| Crystal | Case | Functional | Saddle-point distance R(H···O) of the bond formed in the reaction [Å] | Saddle-point distance R(Ti···O) of the bond formed in the reaction [Å] | Saddle-point distance R(O···H) of the bond broken in the reaction [Å] | Saddle-point distance R(Ti···O) of the bond broken in the reaction [Å] |
|---|---|---|---|---|---|---|
| hydroxylated α-Al2O3(0001), with 15.3 bridging OH per nm² | reaction O-H* + Ti(C5Me5)(OMe)3 → O-Ti(C5Me5)(OMe)2* + MeOH (first ligand exchange), 1.37 nm² cell | r2SCAN+rVV10 | 1.02 | 1.93 | 1.48 | 2.96 |